{"compound": "La2RhCuAs2O2", "space_group": "P-4m2", "method": "r2SCAN", "enthalpy of formation [eV/atom]": -2.02}
{"compound": "KSrTiF6", "space_group": "Imma", "method": "r2SCAN+U", "enthalpy of formation [eV/atom]": -3.72}
{"compound": "Zr2NbIr", "space_group": "P4/mmm", "method": "r2SCAN", "enthalpy of formation [eV/atom]": -0.45}
{"compound": "Ca3RhN3", "space_group": "Cmcm", "method": "r2SCAN", "enthalpy of formation [eV/atom]": -0.79}
{"compound": "La2Y2CSb2", "space_group": "I4/mmm", "method": "r2SCAN+rVV10", "enthalpy of formation [eV/atom]": -1.09}
{"compound": "EuPd2Sb2", "space_group": "P4/nmm", "method": "r2SCAN", "enthalpy of formation [eV/atom]": -0.84}
{"compound": "SrCaIn2Br6", "space_group": "R3", "method": "r2SCAN+rVV10", "enthalpy of formation [eV/atom]": -1.66}
{"compound": "C22H36CuN6O12", "space_group": "P-1", "method": "r2SCAN+rVV10", "enthalpy of formation [eV/atom]": -0.46}
{"compound": "Ti4VCo5", "space_group": "P4/mmm", "method": "r2SCAN", "enthalpy of formation [eV/atom]": -0.35}
{"compound": "InB3O6", "space_group": "Ibam", "method": "r2SCAN", "enthalpy of formation [eV/atom]": -2.32}
{"compound": "AsOCl (arsenic(III) oxychloride)", "space_group": "C2", "method": "r2SCAN+rVV10", "enthalpy of formation [eV/atom]": -1.13}
{"compound": "Sr2Rh2Sn", "space_group": "Fdd2", "method": "r2SCAN", "enthalpy of formation [eV/atom]": -0.54}
{"compound": "Ti4IrZn3", "space_group": "P4/mmm", "method": "r2SCAN", "enthalpy of formation [eV/atom]": -0.41}
{"compound": "ZrPd5P", "space_group": "P4/mmm", "method": "r2SCAN", "enthalpy of formation [eV/atom]": -0.72}
{"compound": "Sr2Pd3AgGa4", "space_group": "P-4m2", "method": "r2SCAN", "enthalpy of formation [eV/atom]": -0.64}
{"compound": "TiTaMn4", "space_group": "F-43m", "method": "r2SCAN", "enthalpy of formation [eV/atom]": -0.07}